Computed values

We ran optB86b-vdW on a neutral missing silicon atom (site 4 of 5) in Co2HfNiSi5 (P3m1) (36 atoms/cell) and found that its near-Fermi-level density of states (DOS, window half-width ≈ 0.4 eV) is 0.359 states/eV per atom. We ran DFT-PBEsol on a neutral Nb vacancy (10-fold site) in a sheet of Nb3Se2 (45-atom cell) and found that its near-Fermi-level density of states (DOS, window half-width ≈ 0.4 eV) is 0.432 states/eV per atom.